Simulation summary

Calculations on an O vacancy near the interface of amorphous SiO2 on β-Ga2O3(-201) (1.3 Å into the amorphous SiO2 from interface 2, at a site bonded to 2 Si) with TASK (remark: one site in one model; the same calculation in HSE06 missed its lab check) yield a transition level above valence band of β-Ga2O3 (+2/0) of 2.37 eV.

Calculations on gaseous SiF(SH) (name: fluoro(sulfanyl)silicon) with binary-encounter-Bethe (BEB) theory on Hartree-Fock orbitals with an ωB97M-V threshold (remark: this method missed its lab check) yield a peak total electron-impact ionization cross section of 7.73 Å².

With PBEsol, we obtain for the band of the Ru-C stretch of CH2 bonded to C and Ru (mixed with the skeletal bend at CH bonded to two C, Pt and Ru; one mode per cell) at the reacting site after the step Pt(MeCp)Me3 → C9H15Pt* + H* (Pt(MeCp)Me3 dissociates at a C-H bond of the ring's methyl) on adsorbate-free Ru(0001) (simulation cell of 1.0 nm²) (remark: such values missed their lab check in r2SCAN+rVV10; the product may have lower forms) a harmonic wavenumber of 476 cm-1.

Calculations on an O atom (bonded to 3 Ga and 1 Zn; to 2 Ga and 1 Zn without the defect; 2.86 Å from the defect) at interstitial H (charge -1; as a hydroxyl; nearest metals Ga at 2.4 Å, Zn at 2.5 Å, Ga at 2.7 Å, Zn at 2.8 Å and Ga at 2.9 Å) in a-Ga-Zn-O (cation ratio Ga:Zn = 2:1) with LAK on r2SCAN geometries (remark: such values missed their lab check; a learned potential made the glass; metals trap two of the electrons; includes a lasting rearrangement of the glass) yield a quadrupole coupling C_Q of ¹⁷O of -3.77 MHz.

With DD-PBE0 on HSE06 geometries, we obtain for an Ir dopant on a Ga site in zinc blende gallium monoarsenide in #216 (charge +1, spin 1/2, about C3v symmetry, nucleus: Ga with 4 As at 2.45 to 2.46 Å, 7.97 Å from the atom with the most spin, mean of 3 alike) (remark: sensitive to the k-mesh; rough, as it's sensitive to the k-mesh; the isotropic part lacks core polarization) an isotropic ⁶⁹Ga hyperfine coupling a of 26.6 MHz and an axial ⁶⁹Ga hyperfine coupling b (A∥ = a + 2b) of 1.28 MHz.

With r2SCAN on HSE06 geometries, we obtain for a pair made of a B dopant on a C site and a N dopant on a C site in 3C-carborundum (3C, q = +1, S = 1/2, approx. Cs point group) a net spin on all the B atoms of 0.28 electrons, a net spin on all the C atoms of 0.54 electrons, a net spin on all the N atoms of 0.00 electrons and a net spin on all the Si atoms of 0.17 electrons.

Calculations on C on Si's site near the interface of SiO2 on the polar faces of 4H-SiC (model 3) (3.2 Å into the 4H-SiC from interface 1, the Si face, (0001), of 4H-SiC against SiO2, at a site bonded to 4 C) with HSE06 (remark: one site in one model; this method missed its lab check; includes rebonding) yield a vertical level above valence band of 4H-SiC (charge +1 to 0) of 1.14 eV, a relaxation energy after the vertical transition (charge +1 to 0) of 1.14 eV and a mass-weighted displacement ΔQ between the charge states (+1/0) of 6.7 amu^½ Å.

With PBEsol on HSE06 geometries, we obtain for an O vacancy with added 2 H (charge +4; 2.0 Å into the amorphous InGaZn4O7 from the interface; nearest its centre are H at 0.8 Å, O at 1.3 Å and O at 1.5 Å) in a stack of amorphous HfO2 on amorphous InGaZn4O7 (remark: atoms' shifts narrowly missed their lab check; one small model of the interface; includes a wider rearrangement of the stack; the passivant doesn't stay bonded at the defect) an initial-state O 1s binding-energy shift caused by the defect (one atom 1.3 Å from the defect's centre) of 0.57 eV, an initial-state O 1s binding-energy shift caused by the defect (one atom 1.5 Å from the defect's centre) of 1.49 eV, an initial-state Zn 2p binding-energy shift caused by the defect (one atom 1.6 Å from the defect's centre) of 0.18 eV, an initial-state O 1s binding-energy shift caused by the defect (one atom 2.4 Å from the defect's centre) of 0.48 eV, an initial-state Zn 2p binding-energy shift caused by the defect (one atom 2.5 Å from the defect's centre, the lower in value of 2 sorts there) of 0.30 eV and an initial-state Zn 2p binding-energy shift caused by the defect (one atom 2.5 Å from the defect's centre, the higher in value of 2 sorts there) of 0.51 eV.

Calculations on Ta(CH₃)₃Cl₂ adsorbed on the N(CH₃)₂-precovered Si-terminated TaSi₂(101̄2) surface (3.9 N(CH₃)₂/nm²) (A = 1.53 nm²) with rev-vdW-DF2 (remark: this method missed its lab check on clean surfaces) yield an adsorption energy (negative if bound) of -0.48 eV.

With PBEsol on r2SCAN geometries, we obtain for a W dopant on a Si site in Ni₃Si (trinickel silicide) in #221 (chemical potentials bounded by the elemental phases or spontaneous vacancy formation, competing compounds not considered) (remark: not checked against measurements) a solution energy (Ni-rich, W from bulk W) of -0.32 eV and a solution energy (Si-rich, W from bulk W) of 1.80 eV.

Calculations on acid hydrolysis of the Si–N bond in the silicon nitride cluster model SiF₃-N(SiH₃)₂ by H₃O⁺ in aqueous solution (2 added explicit waters, c(etchant) = 1 mol/L, along the associative path) with DLPNO-CCSD(T)/CBS//B3LYP-D4 plus ωB97M-V/SMD solvation (remark: this method missed its lab check) yield a Gibbs energy of the fourth transition state relative to the separated reactants (Si-N breaks, 25 °C) of 45.7 kJ/mol and a Gibbs energy of the product complex relative to the separated reactants (25 °C) of -9.7 kJ/mol.

With r2SCAN+rVV10 on rescaled rev-vdW-DF2 geometries, we obtain for fluorine ingress at the stepped (211) face of rhodium (1.4 × 10¹⁴ F atoms/cm², from the preferred adsorption site to the preferred site up to 2.15 Å below the surface) (remark: not checked against measurements; the slab may have a lower magnetic state; the saddle leads to a state with a displaced host atom) an overall barrier (without zero-point energy) of 4.27 eV.

With transition-state theory with Eckart tunneling on ωB97M-V//ωB97X-D3(BJ) (ωB97X-V for some structures), we obtain for the reaction of MoOF₄ with SiHCl₃ to form MoO(SiCl₃)F₃ and HF in the gas phase (remark: not checked against measurements) a log10 of the rate constant in cm³ molecule⁻¹ s⁻¹ (100 °C, high-pressure limit) of -42.7, a log10 of the rate constant in cm³ molecule⁻¹ s⁻¹ (200 °C, high-pressure limit) of -36.8, a log10 of the rate constant in cm³ molecule⁻¹ s⁻¹ (300 °C, high-pressure limit) of -32.9 and a log10 of the rate constant in cm³ molecule⁻¹ s⁻¹ (400 °C, high-pressure limit) of -30.2.

Calculations on the reaction O-SnMe(NMe2)2* + H2O → O-SnMe(NMe2)(OH)* + HNMe2 (co-reactant's ligand exchange; following O-H* + SnMe(NMe2)3 → O-SnMe(NMe2)2* + HNMe2; the grafted Sn is bonded to one O and one OH of the surface) on wurtzite ZnO(0001) with a bridging hydroxyl coverage of 5.6 OH/nm² (surface supercell of 1.08 nm²) with transition-state theory on RPBE//r2SCAN+rVV10 (remark: r2SCAN+rVV10 missed its lab check on barriers; a barrierless path may exist; a higher saddle may lie on the way; the polar slab has an unscreened field; the reference surface relaxed to a lower form; the surface rearranged as it relaxed) yield a log10 of the rate of crossing the barrier in s⁻¹ (from the gas at 1 Torr, per free site, 400 °C) of 2.6, a log10 of the rate constant of crossing the barrier in s⁻¹ (from an intermediate, 100 °C) of -3.5, a log10 of the rate constant of crossing the barrier in s⁻¹ (from an intermediate, 200 °C) of 0.2, a log10 of the rate constant of crossing the barrier in s⁻¹ (from an intermediate, 300 °C) of 2.5 and a log10 of the rate constant of crossing the barrier in s⁻¹ (from an intermediate, 400 °C) of 4.2.

Calculations on O trapped at a vacancy of V in VSi2 in P6222 (O next to 3 Si, including the vacancy's formation, O taken from H2O with release of H2, removed V referred to the pure element) with r2SCAN (remark: not checked against measurements) yield a solution energy (without zero-point energy) of 4.13 eV and a solution energy (with zero-point energy) of 3.91 eV.

With transition-state theory with Eckart tunneling on PBE0-D3(BJ)//ωB97X-D3(BJ), we obtain for the gas-phase abstraction Si(OCH3)4 + CH3 → Si(OCH2)(OCH3)3 + CH4 a log10 of the rate constant in cm³ molecule⁻¹ s⁻¹ (100 °C, high-pressure limit) of -16.3, a log10 of the rate constant in cm³ molecule⁻¹ s⁻¹ (200 °C, high-pressure limit) of -15.7, a log10 of the rate constant in cm³ molecule⁻¹ s⁻¹ (300 °C, high-pressure limit) of -15.2 and a log10 of the rate constant in cm³ molecule⁻¹ s⁻¹ (400 °C, high-pressure limit) of -14.8.

Calculations on an In atom (bonded to 5 O; 3.86 Å from the defect) at an O vacancy (charge 0; the missing O was bonded to 3 In; nearest metals In at 2.0 Å, In at 2.3 Å, In at 2.6 Å, Zn at 3.2 Å and Zn at 3.3 Å) in amorphous In-Zn oxide (In:Zn = 1:1) with r2SCAN (remark: not checked against measurements; a learned potential made the glass; it may ionize in a larger cell; with the core hole its sign may differ) yield an initial-state In 1s binding-energy shift (relative to its element's mean in the defect-free film) of 0.61 eV and an initial-state In 1s binding-energy shift (relative to the same atom without the defect) of 0.01 eV.

Calculations on Si_2O≡Si dangling bond near the Si(001)/HfSiO₄ interface (0.7 Å into the Si from interface 1, the upper (001) face of Si against HfSiO4, total charge 0, reaction: among the atoms of Si• + HCl, a step that breaks O-Hf and O-H and forms Si-H and Si-Cl) with HSE06 (remark: one path at one site in one model; the start was held apart, and is no minimum; not checked against measurements) yield a reaction energy (final less initial state) of -0.79 eV.

Calculations on a near-interface Ge dangling bond (three O neighbours) with an extra H, GeO₂ on Ge(110) (distance from interface 2 into the amorphous GeO₂: 2.0 Å) with HISS (remark: one site in one model; a lower structure may be missing; not checked against measurements) yield a passivation reaction energy (negative if exothermic) exchanging atoms with H2 molecules (Fermi level at mid-gap of Ge) of -1.33 eV.

Calculations on an O atom (bonded to 4 In; 3.83 Å from the defect) at interstitial H (charge +1; as a hydroxyl; nearest metals In at 2.4 Å, In at 2.7 Å, In at 2.8 Å, In at 2.9 Å and In at 3.7 Å) in amorphous In2O3 with LAK on r2SCAN geometries (remark: such values missed their lab check; a learned potential made the glass) yield a quadrupole coupling C_Q of ¹⁷O of 1.87 MHz.

Calculations on the gas-phase reaction LaCp2(NMe2) → LaCp2 + NMe2 with a collision-limit estimate on ωB97M-V//PBE0-D3(BJ) (remark: not checked against measurements) yield a log10 of an upper bound on the high-pressure rate constant in s⁻¹ (200 °C) of -18.0, a log10 of an upper bound on the high-pressure rate constant in s⁻¹ (300 °C) of -11.4 and a log10 of an upper bound on the high-pressure rate constant in s⁻¹ (400 °C) of -6.7.

With r2SCAN+rVV10 on rev-vdW-DF2 geometries, we obtain for an ordered monolayer of the carboxylic acid C13H26O2 (R-COOH → RCOO* + ½ H2, R = dodecyl) on bare Pt(111) (5 molecules per nm², 1 per cell) (remark: this kind of calculation missed its lab check; such changes were mostly too negative) a change in work function on coating of -2.19 eV.

Calculations on Ge-doped AlP (F-43m, 7.6×10²⁰ cm⁻³, 3.12% of Al sites substituted) (non-SOC calculation, ordered array of neutral impurities, host at its undoped r2SCAN lattice constants) with TASK on r2SCAN geometries (remark: not checked against measurements; dopant states pin the Fermi level, so the carrier count is an estimate) yield a mean energy of the majority-spin Ge s level in the conduction band (above the valence band edge) of 2.53 eV, a bottom of the majority-spin Ge s level in the conduction band (above the valence band edge) of 2.34 eV, a top of the majority-spin Ge s level in the conduction band (above the valence band edge) of 2.60 eV, a filling of the majority-spin Ge s level in the conduction band of 77 % and a share on Ge of the majority-spin Ge s level in the conduction band of 31 %.

Calculations on the etch step *WO + *F → WOF(g) (the W is an adatom, and takes F from the terrace) on W(110) at a terrace loading of 0.9 F/nm² (cell area 1.13 nm²) with RPBE//r2SCAN+rVV10 (remark: not checked against measurements; the open-shell product is less sure) yield a desorption energy of the gaseous product (from its lowest adsorbed form found) of 5.30 eV.

Calculations on H⁻ formation from gaseous AsH₂(NiPr₂) by electron-induced ion-pair dissociation, leaving AsH(NiPr₂)⁺ with ωB97M-V//ωB97X-D3(BJ) (remark: not checked against measurements) yield a thermochemical threshold energy at 0 K of 8.45 eV.

With PBEsol on HSE06 geometries, we obtain for a pair made of a C dopant on an Al site and a Si dopant on an Al site in corundum (aluminum(III) oxide) (charge +1, spin 1/2, about C3 symmetry, nucleus: Al with 6 O at 1.84 to 1.97 Å, 2.84 Å from the atom with the most spin, mean of 3 alike) (remark: the isotropic part lacks core polarization) an isotropic ²⁷Al hyperfine coupling a of 3.01 MHz and an axial ²⁷Al hyperfine coupling b (A∥ = a + 2b) of 0.96 MHz.

Calculations on the reaction Zr(cyclo[C(CH2)CHCHCHCH])* → Zr* + cyclo[C(CH2)CHCHCHCH]* on Si-terminated ZrSi2(021) (axes c < a < b) with RPBE//rev-vdW-DF2 (remark: this method puts whole depositions too far uphill) yield a reaction energy (each species adsorbed separately) of 1.79 eV.

Calculations on the reaction Si3H8* → SiH3SiH2SiH2* + H* on Si-terminated PtSi(011) (axes b < a < c) precovered with 4.4 PF3 per nm² (A = 1.58 nm²) with harmonic transition-state theory on RPBE//rev-vdW-DF2 (remark: the layer has a lower arrangement that the search missed; the search may have missed a lower arrangement of the layer; the saddle is mainly another motion than the bond's breaking) yield a log10 of the reaction probability per collision from the gas (300 °C, if the layer doesn't block it) of -17.9.

With ωB97M-V/SMD//B3LYP-D4 with no outer waters, we obtain for aqueous [Pt(C2H3O2)2(H2O)2] (square planar, singlet, ligand bound by 2 carboxyl O; ligand, in any protonation state: acetate) a Wiberg bond order from Pt to the ligand's carboxyl O of 0.42 and a Wiberg bond order from Pt to water of 0.36.

With RPBE//rev-vdW-DF2, we obtain for H₂(ads) on Mo(110) with an initial acetylacetonate coverage of 2.3 per nm² (1.75 nm² cell, acac: acetylacetonate) (remark: the same calculation in rev-vdW-DF2 missed its lab check on clean surfaces; it may split as it lands; the layer has a lower arrangement that the search missed; the clean surface's cell may differ in width) a change in adsorption energy from the clean surface (positive if weaker) of 0.14 eV.

Calculations on Co_4/m-ZrO₂(1̄11) (clean surface) (lowest-energy geometry found, no chemical reaction with the support) with r2SCAN+rVV10 (remark: this method missed its lab check; the reference is hcp Co, though this method puts fcc lower) yield an energy per atom relative to the bulk metal of 1.82 eV.

With transition-state theory with Eckart tunneling on r2SCAN-D4//ωB97X-D3(BJ), we obtain for the gas-phase reaction SiCl(CH₃)₂(OH) + H₂O → SiCl(CH₃)(OH)₂ + CH₄ (remark: the same calculation in ωB97M-V missed its lab check on rates) a log10 of the rate constant in cm³ molecule⁻¹ s⁻¹ (100 °C, high-pressure limit) of -34.9, a log10 of the rate constant in cm³ molecule⁻¹ s⁻¹ (200 °C, high-pressure limit) of -30.7, a log10 of the rate constant in cm³ molecule⁻¹ s⁻¹ (300 °C, high-pressure limit) of -27.9 and a log10 of the rate constant in cm³ molecule⁻¹ s⁻¹ (400 °C, high-pressure limit) of -26.0.